Computed values

Ca3Mg4 [P63/m] by r2SCAN-L → electronic DOS in a window of about ±0.4 eV centered on the Fermi energy 0.780 states/eV per atom